formula  space group  case  theory  remark  result
ZrGeO4  I-4m2  +1.5% biaxial strain in the (110) plane  MACE-MPA-0+D3(BJ) (machine-learned potential)  -  energy relative to the unstrained cell 3.833 meV/atom; mean in-plane stress, positive in tension 3.157 GPa
ordered Ge0.25Si0.75O2  C2  -0.5% uniaxial strain parallel to [010]  rigid-ion Morse (force field)  -  energy relative to the unstrained cell 0.045 meV/atom; uniaxial stress, positive in tension -0.201 GPa
Ta3NbC4  Cmmm  +3% uniaxial strain along [001]  PET-OMat-S (machine-learned potential)  -  energy relative to the unstrained cell 12.34 meV/atom; uniaxial stress, positive in tension 11.63 GPa
Sc3InN4  I4/mmm  -1% biaxial strain in the (001) plane  DFT-PBEsol  -  energy relative to the unstrained cell 3.101 meV/atom; mean in-plane stress, positive in tension -4.334 GPa
51R-SiC  -  (0001) plane strained biaxially by +4.5%  PET-OMat-S (machine-learned potential)  -  energy relative to the unstrained cell 67.15 meV/atom; mean in-plane stress, positive in tension 20.69 GPa
Ru2Co3Au3  P4mm  +2% uniaxial strain parallel to [100]  MACE-MPA-0 (machine-learned potential)  -  energy relative to the unstrained cell 1.958 meV/atom; uniaxial stress, positive in tension 2.175 GPa
LaYSc2O6  P-6m2  +3% uniaxial strain parallel to [1-100]  DFT-PBE  -  energy relative to the unstrained cell 5.732 meV/atom; uniaxial stress, positive in tension 4.360 GPa
InGaAlP3  P3m1  (0001) plane strained biaxially by -1%  DFT-PBE  doubtful: it includes the strain energy of another functional's geometry  energy relative to the unstrained cell 9.973 meV/atom
GeSiC  Imm2  (001) plane strained biaxially by +2%  DFT-PBEsol  doubtful  energy relative to the unstrained cell 7.126 meV/atom
ordered Si0.5Ge0.375Sn0.125  Pm  (001) plane strained biaxially by -1%  GFN1-xTB (tight binding)  -  energy relative to the unstrained cell 2.113 meV/atom; mean in-plane stress, positive in tension -1.420 GPa
ε-InSe  P-6m2  (0001) plane strained biaxially by -1.6%  RPBE+D3  -  energy relative to the unstrained cell 3.684 meV/atom; mean in-plane stress, positive in tension -1.213 GPa
HfNiSi  F-43m  +0.75% uniaxial strain along [001]  RPBE  -  energy relative to the unstrained cell 0.600 meV/atom; uniaxial stress, positive in tension 1.525 GPa
VAsO5  P-1  +3% (001) biaxial strain, out-of-plane dimension fixed  PBE+D3(BJ)  -  energy relative to the unstrained cell 10.85 meV/atom; mean in-plane stress, positive in tension 3.919 GPa
Cs2SnCdI6  P4/m  +1.5% biaxial strain in the (100) plane, other dimensions held  DFT-PBEsol  doubtful: it includes the strain energy of another functional's geometry  energy relative to the unstrained cell 9.506 meV/atom
SrCu2O2  I4_1/amd  (001) plane strained biaxially by +2%  DFT-PBE  -  energy relative to the unstrained cell 2.051 meV/atom; mean in-plane stress, positive in tension 1.503 GPa
epsilon-Fe  -  uniaxial [11-20] strain of +3%, laterally clamped  PET-OMAD-S (machine-learned potential)  -  energy relative to the unstrained cell 13.49 meV/atom; uniaxial stress, positive in tension 14.00 GPa
Sr4MoFe3O12  P4/mmm  +1.5% uniaxial strain parallel to [100]  DFT-PBEsol  doubtful  energy relative to the unstrained cell 1.483 meV/atom
Pb3Se2Te  C2/c  (100) plane strained biaxially by -1.6%  DFT-PBE  -  energy relative to the unstrained cell 3.304 meV/atom; mean in-plane stress, positive in tension -1.042 GPa
Ag2Se  Fm-3m  -1.2% biaxial strain in the (001) plane  DFT-r2SCAN  -  energy relative to the unstrained cell 0.105 meV/atom; mean in-plane stress, positive in tension -0.080 GPa
WMoN3F3  Cm  +2.4% (100) biaxial strain, out-of-plane dimension fixed  PET-OMat-S (machine-learned potential)  -  energy relative to the unstrained cell 12.19 meV/atom; mean in-plane stress, positive in tension 4.592 GPa
TaNbO5  Pmn2_1  +3% uniaxial strain parallel to [001]  DFT-PBEsol  -  energy relative to the unstrained cell 8.210 meV/atom; uniaxial stress, positive in tension 6.416 GPa
R8 Si  R-3  (0001) plane strained biaxially by -1%  SCC-DFTB (tight binding)  -  energy relative to the unstrained cell 2.401 meV/atom; mean in-plane stress, positive in tension -2.128 GPa
Al2NP  R3m  -0.75% uniaxial strain parallel to [0001]  PET-OMat-S+D3(BJ) (machine-learned potential)  -  energy relative to the unstrained cell 0.568 meV/atom; uniaxial stress, positive in tension -1.681 GPa
GaAl2P3  C222  (010) plane strained biaxially by -1%  GFN1-xTB (tight binding)  -  energy relative to the unstrained cell 1.409 meV/atom; mean in-plane stress, positive in tension -1.064 GPa
AgCuCl2  P3m1  (0001) plane strained biaxially by +2.4%  RPBE  -  energy relative to the unstrained cell 2.978 meV/atom; mean in-plane stress, positive in tension 0.718 GPa
SrSbP  P4/nmm  +2.4% biaxial strain in the (001) plane, other dimensions held  PBE+D3  -  energy relative to the unstrained cell 12.05 meV/atom; mean in-plane stress, positive in tension 2.543 GPa
La3Ag3Si2Ge  P-6  (0001) plane strained biaxially by +0.5%  PET-OMAD-S (machine-learned potential)  -  energy relative to the unstrained cell 0.309 meV/atom; mean in-plane stress, positive in tension 0.451 GPa
CoCu  P6_3/mmc  (0001) plane strained biaxially by +1%  MEAM (force field)  -  energy relative to the unstrained cell 2.106 meV/atom; mean in-plane stress, positive in tension 2.822 GPa
NbW2  I4/mmm  (001) plane strained biaxially by +1.6%  PET-MAD-S 1.6 (machine-learned potential)  -  energy relative to the unstrained cell 8.648 meV/atom; mean in-plane stress, positive in tension 5.142 GPa
Na2In2GeS6  Cc  +0.75% uniaxial strain along [100]  PET-OMAD-S (machine-learned potential)  -  energy relative to the unstrained cell 0.024 meV/atom; uniaxial stress, positive in tension 0.095 GPa
Ba2ZnBiSb  Ima2  (100) plane strained biaxially by -1.2%  DFT-PBE  -  energy relative to the unstrained cell 2.574 meV/atom; mean in-plane stress, positive in tension -0.899 GPa
Al3AsSb2  P3m1  (11-20) plane strained biaxially by -1.5%  PBE0  doubtful: it includes the strain energy of another functional's geometry  energy relative to the unstrained cell -0.190 meV/atom